Simulation summary

Within r²SCAN, the hexagonal Ti2Ni3Be(0001) surface in P63/mmc, #194 is found to have a surface energy γ of 2.2 J/m2.

tetragonal CuAlTe2 in I-42d, #122 was studied in the study of doping limits (r²SCAN+rVV10, against HSE06's band edges), where its depth of the n-type pinning level below the bottom of the conduction band equals 1.43 eV, its p-type pinning energy relative to the VBM equals -0.33 eV and its doping limit (lesser of n-type and p-type) equals -0.33 eV.